First-principles data

At the DFT (r2SCAN) level, IrSn2Sr [P2_1/m, monoclinic] shows a bandgap calculated with spin–orbit coupling (SOC) of 0.00 eV.
According to hybrid DFT (HSE06), Sb2Se5Te [Cmcm, orthorhombic] has a bandgap calculated with spin–orbit coupling (SOC) of 0.00 eV.
At the hybrid DFT (HSE06) level, Cu2PdTe6 [P-31m] shows a bandgap calculated with spin–orbit coupling (SOC) of 0.00 eV.
According to DFT (r2SCAN), Ba2Pd4Sn3Y [P-4m2, tetragonal] has a bandgap calculated with spin–orbit coupling (SOC) of 0.00 eV.